Mo5Ti3 (Im-3m, no. 229) (using the V3Mo5 cell parameters) was studied in LDA (VWN), where its electronic density of states near the Fermi level (within about 0.2 eV) equals 1.181 states/eV per atom.

Zr3SSe2Te3 (P3m1) was studied in rMS-RPBEl, where its electronic density of states near the Fermi level (within about 0.2 eV) equals 0.201 states/eV per atom.

Within r2SCAN-L, Mn2SnGe (I4mm) (+1% biaxial strain in the (001) plane) is found to have an electronic density of states near the Fermi level (within about 0.2 eV) of 0.748 states/eV per atom, an average Fermi velocity of 1.248 10⁵ m/s, a strain energy E_s of 1.497 meV/atom and an average in-plane stress (tensile positive) of 2.262 GPa.

Pd2AgGe (P4/mmm) was studied in HSE06, where its electronic density of states near the Fermi level (within about 0.2 eV) equals 0.383 states/eV per atom and its average Fermi velocity equals 7.509 10⁵ m/s.

Yb2Eu2Bi2O (I4/mmm) (+4.5% biaxial strain in the (001) plane) was studied in PBEsol (remark: doubtful: the average over energy may be far from the value at the Fermi level itself, and can even change the other way), where its electronic density of states near the Fermi level (within about 0.2 eV) equals 1.348 states/eV per atom.

Nb2TiSi2C5 (P3m1, no. 156) (using the ZrNb2Si2C5 cell parameters) was studied in MS2, where its electronic density of states near the Fermi level (within about 0.2 eV) equals 0.375 states/eV per atom.

Within PBEsol, W2TaHfGe2 (P4mm, no. 99) is found to have an electronic density of states near the Fermi level (within about 0.2 eV) of 0.671 states/eV per atom.

Ta3W3Mo2 (Immm) (-2.4% uniaxial strain along [001]) was studied in WC, where its electronic density of states near the Fermi level (within about 0.2 eV) equals 0.480 states/eV per atom.

Cu6IrNi (P4/mmm, no. 123) (biaxially strained by +2% in the (001) plane, cell otherwise fixed) was studied in SOGGA, where its electronic density of states near the Fermi level (within about 0.2 eV) equals 0.754 states/eV per atom, its strain energy E_s equals 10.68 meV/atom and its average in-plane stress (tensile positive) equals 7.566 GPa.

In2CuNi2 (P3m1, no. 156) was studied in r2SCAN+rVV10, where its electronic density of states near the Fermi level (within about 0.2 eV) equals 0.557 states/eV per atom.

Within LAK, Ru4K2As3P (Amm2, no. 38) is found to have an electronic density of states near the Fermi level (within about 0.2 eV) of 0.462 states/eV per atom.

Within PBEsol, ordered W1.5Mo1.5Pt (P-4m2, no. 115) (biaxially strained by +1.2% in the (001) plane) is found to have an electronic density of states near the Fermi level (within about 0.2 eV) of 0.817 states/eV per atom, a strain energy E_s of 4.167 meV/atom and an average in-plane stress (tensile positive) of 3.752 GPa.

Within LDA, AlRh4Ti5 (P4/mmm, no. 123) (using the Ti5Mo4Al cell parameters) is found to have an electronic density of states near the Fermi level (within about 0.2 eV) of 1.320 states/eV per atom.

Within r²SCAN, Au4Si (P4/nmm, no. 129) is found to have an electronic density of states near the Fermi level (within about 0.2 eV) of 0.335 states/eV per atom.

Within r2SCAN+SOC, Fe2TiSc (P4/mmm, no. 123) is found to have an electronic density of states near the Fermi level (within about 0.2 eV) of 0.743 states/eV per atom, a maximum site-projected spin moment of 0.352 Bohr magnetons and a maximum absolute local orbital moment of 0.015 Bohr magnetons.

CaGe2P2 (R-3m) was studied in BEEF-vdW, where its electronic density of states near the Fermi level (within about 0.2 eV) equals 0.059 states/eV per atom.

PtCoO2 (R-3m) was studied in PBEsol, where its electronic density of states near the Fermi level (within about 0.2 eV) equals 0.176 states/eV per atom and its average Fermi velocity equals 6.277 10⁵ m/s.

Within TM, In2PdAu2Ag (P3m1, no. 156) is found to have an electronic density of states near the Fermi level (within about 0.2 eV) of 0.267 states/eV per atom.

MoPt2-type Ni2V was studied in AM05, where its electronic density of states near the Fermi level (within about 0.2 eV) equals 0.834 states/eV per atom and its average Fermi velocity equals 3.526 10⁵ m/s.

Within PBEsol, ReTa4 (I4/m, no. 87) (pressurized to 10 GPa) is found to have an electronic density of states near the Fermi level (within about 0.2 eV) of 0.756 states/eV per atom.

NiAg8 (I4/mmm, no. 139) was studied in vdW-DF-cx, where its electronic density of states near the Fermi level (within about 0.2 eV) equals 0.341 states/eV per atom.

Within r²SCAN, CuCdGe2As4 (I-4) (+2.4% biaxial strain in the (001) plane, other dimensions held) (remark: doubtful: the average over energy may be far from the value at the Fermi level itself, and can even change the other way) is found to have an electronic density of states near the Fermi level (within about 0.2 eV) of 0.491 states/eV per atom.

NbMnO3 (R-3c, no. 167) (in the ferromagnetic phase) was studied in r²SCAN, where its electronic density of states near the Fermi level (within about 0.2 eV) equals 0.252 states/eV per atom, its spin polarisation near the Fermi level equals -98.86 % and its maximum site-projected spin moment equals 4.425 Bohr magnetons.

Cd6LaSc (P4/mmm) (-0.8% biaxial strain in the (001) plane) was studied in PBEsol, where its electronic density of states near the Fermi level (within about 0.2 eV) equals 0.375 states/eV per atom, its strain energy E_s equals 0.380 meV/atom and its average in-plane stress (tensile positive) equals -0.490 GPa.